Computed values

According to r2SCAN meta-GGA, a nitrogen interstitial adjacent to tin at a substitutional site in silicon (Si) (charge -1, Cs symmetry, local vibrational mode: the highest of 3) has a share of the mode's kinetic energy (on the defect's N) of 0.80, a share of the mode's kinetic energy (on a Si 1.74 Å from the defect's N) of 0.10, a share of the mode's kinetic energy (on a Si 1.76 Å from the defect's N) of 0.06, a share of the mode's kinetic energy (on a Si 1.75 Å from the defect's N) of 0.03 and an angle of the motion from a ⟨110⟩ direction (for the defect's N) of 17 degrees.
At the r2SCAN meta-GGA level, carbon on the silicon site in alpha-quartz silica (P3_221, trigonal) (charge 0, C2 symmetry, local vibrational mode: the 4th highest of 6, in a phonon gap) shows a share of the mode's kinetic energy (on a nearby Si, the 2nd highest in share of 4 such) of 0.06, a share of the mode's kinetic energy (on a nearby Si, the 3rd highest in share of 4 such) of 0.05, a share of the mode's kinetic energy (on a nearby Si, the 4th highest in share of 4 such) of 0.05 and an angle of the motion from the c axis (for the defect's C) of 89 degrees.
According to r2SCAN meta-GGA, beryllium on the gallium site adjacent to an arsenic antisite on the gallium site in gallium arsenide (GaAs) (charge -1, Cs symmetry, local vibrational mode: the highest of 3) has a share of the mode's kinetic energy (on the defect's Be) of 0.93, a share of the mode's kinetic energy (on an As 2.28 Å from the defect's Be) of 0.03 and an angle of the motion from a ⟨100⟩ direction (for the defect's Be) of 11 degrees.
At the r2SCAN meta-GGA level, carbon on the nitrogen site adjacent to boron on the silicon site in beta-silicon nitride (charge +2, C1 symmetry, local vibrational mode: the 2nd highest of 3) shows a share of the mode's kinetic energy (on the defect's B) of 0.52, a share of the mode's kinetic energy (on an N 1.47 Å from the defect's B) of 0.21, a share of the mode's kinetic energy (on an N 1.48 Å from the defect's B) of 0.07, a share of the mode's kinetic energy (on an N 1.52 Å from the defect's B) of 0.03 and an angle of the motion from the c axis (for the defect's B) of 69 degrees.
At the r2SCAN meta-GGA level, magnesium on the silicon site adjacent to a carbon antisite on the silicon site in 4H-silicon carbide (4H polytype, charge 0, C1 but nearly Cs symmetry, local vibrational mode: the 3rd highest of 4, mostly of atoms other than the defect's C, in a phonon gap) (remark: the ground state's spin is unsure) shows a share of the mode's kinetic energy (on a C 1.56 Å from the defect's C, the higher in share of 2 such) of 0.25, a share of the mode's kinetic energy (on a C 1.56 Å from the defect's C, the lower in share of 2 such) of 0.24 and a share of the mode's kinetic energy (on a nearby C) of 0.19.
At the r2SCAN meta-GGA level, a hydrogen interstitial adjacent to silver on the zinc site in zinc oxide (ZnO) (charge 0, Cs symmetry, local vibrational mode: the 3rd highest of 4, a bend or wag of H across its bond to O) shows a share of the mode's kinetic energy (on the defect's H) of 0.89, a share of the mode's kinetic energy (on an O 0.98 Å from the defect's H) of 0.09 and an angle of the motion from the c axis (for the defect's H) of 88 degrees.
At the r2SCAN meta-GGA level, Mn on Ga's site next to interstitial H in wurtzite GaN (P63mc) (charge +1, Cs symmetry, local vibrational mode: the 2nd highest of 4, a bend or wag of H across its bond to N) (remark: may lie within the host's longitudinal optical band) shows a share of the mode's kinetic energy (on the defect's H) of 0.52, a share of the mode's kinetic energy (on an N 1.02 Å from the defect's H) of 0.24, a share of the mode's kinetic energy (on a nearby N, the higher in share of 2 such) of 0.04, a share of the mode's kinetic energy (on a nearby N, the lower in share of 2 such) of 0.03 and an angle of the motion from the c axis (for the defect's H) of 84 degrees.
According to r2SCAN meta-GGA, a vacancy of O next to interstitial H in HfZrO4 (Pc) (polar orthorhombic phase, Hf and Zr in alternate (001) planes, charge -1, at a 4-fold site of O, C1 symmetry, local vibrational mode: the 2nd highest of 2) has a share of the mode's kinetic energy (on the defect's H) of 0.96.
According to r2SCAN meta-GGA, a hydrogen interstitial adjacent to nitrogen on the sulfur site in 2H-molybdenum disulfide (2H polytype, at the measured lattice, charge 0, C3v symmetry, local vibrational mode: the 3rd highest of 5) has a share of the mode's kinetic energy (on the defect's N) of 0.81, a share of the mode's kinetic energy (on the defect's H) of 0.06, a share of the mode's kinetic energy (on a Mo 2.09 Å from the defect's N, the highest in share of 3 such) of 0.03, a share of the mode's kinetic energy (on a Mo 2.09 Å from the defect's N, the 2nd highest in share of 3 such) of 0.03, a share of the mode's kinetic energy (on a Mo 2.09 Å from the defect's N, the 3rd highest in share of 3 such) of 0.03 and an angle of the motion from the c axis (for the defect's N) of 0 degrees.
According to r2SCAN meta-GGA, C on Al's site next to C on O's site in alpha-Al2O3 (R-3c) (charge +3, C1 symmetry, local vibrational mode: the highest of 4, shared by the defect's C and C) (remark: the structure may be metastable in r2SCAN) has a share of the mode's kinetic energy (on the defect's C with the shorter distance to its nearest O) of 0.66, a share of the mode's kinetic energy (on the defect's C with the longer distance to its nearest O) of 0.27, a share of the mode's kinetic energy (on an O 1.38 Å from the defect's C) of 0.04 and an angle of the motion from the c axis (for the defect's C with the shorter distance to its nearest O) of 64 degrees.
According to r2SCAN meta-GGA, zirconium on the hafnium site adjacent to silicon on the hafnium site in monoclinic hafnium oxide (P2_1/c, monoclinic) (charge 0, C1 symmetry, local vibrational mode: the 2nd highest of 2, mainly a stretch of O-Si) (remark: the structure may be metastable in r2SCAN; may lie within the host's longitudinal optical band) has a share of the mode's kinetic energy (on an O 1.66 Å from the defect's Si) of 0.58, a share of the mode's kinetic energy (on the defect's Si) of 0.24 and a share of the mode's kinetic energy (on an O 1.72 Å from the defect's Si) of 0.04.
At the r2SCAN meta-GGA level, interstitial H next to interstitial O in InGaZnO4 (P2/m) (Ga and Zn ordered in rows, charge -1, C1 but nearly Cs symmetry, local vibrational mode: the 2nd highest of 4 found about its light atoms, a bend or wag of H across its bond to O) (remark: the defect has a further local mode, which wasn't calculated) shows a share of the mode's kinetic energy (on the defect's H) of 0.70, a share of the mode's kinetic energy (on the defect's O) of 0.15 and a share of the mode's kinetic energy (on an O 2.36 Å from the defect's O) of 0.07.
At the r2SCAN meta-GGA level, a hydrogen interstitial adjacent to sodium on the zinc site in zincblende zinc sulfide (charge 0, C3v symmetry, local vibrational mode: the 8th highest of 8, 2-fold degenerate, in a phonon gap) shows a share of the mode's kinetic energy (on the defect's Na) of 0.12, a share of the mode's kinetic energy (on a Zn 2.81 Å from the defect's Na, the highest in share of 3 such) of 0.06, a share of the mode's kinetic energy (on an S 2.53 Å from the defect's Na, the highest in share of 3 such) of 0.06, a share of the mode's kinetic energy (on an S 2.53 Å from the defect's Na, the 2nd highest in share of 3 such) of 0.06, a share of the mode's kinetic energy (on an S 2.53 Å from the defect's Na, the 3rd highest in share of 3 such) of 0.06 and a share of the mode's kinetic energy (on a Zn 2.81 Å from the defect's Na, the 2nd highest in share of 3 such) of 0.06.
According to r2SCAN meta-GGA, interstitial H next to interstitial H in wurtzite AlN (P63mc) (charge 0, C3v symmetry, local vibrational mode: the 2nd highest of 3, a rattling of H2 mixed with its rotation, which is far from harmonic, 2-fold degenerate) has a share of the mode's kinetic energy (on the other of the defect's two H) of 0.91 and a share of the mode's kinetic energy (on one of the defect's two H) of 0.05.
According to r2SCAN meta-GGA, a hydrogen interstitial adjacent to aluminum on the indium site in bixbyite indium oxide (Ia-3, cubic) (charge +1, C1 symmetry, local vibrational mode: the highest of 4, mainly a stretch of O-H) has a share of the mode's kinetic energy (on the defect's H) of 0.94, a share of the mode's kinetic energy (on an O 0.98 Å from the defect's H) of 0.06 and an angle of the motion from a ⟨111⟩ direction (for the defect's H) of 11 degrees.
At the r2SCAN meta-GGA level, a hydrogen interstitial adjacent to titanium on the hafnium site in hafnon (hafnium silicate) (charge +1, C1 symmetry, local vibrational mode: the 3rd highest of 4, a bend or wag of H across its bond to O, in a phonon gap) shows a share of the mode's kinetic energy (on the defect's H) of 0.44, a share of the mode's kinetic energy (on an O 0.99 Å from the defect's H) of 0.32, a share of the mode's kinetic energy (on a nearby Si) of 0.12 and an angle of the motion from the c axis (for the defect's H) of 34 degrees.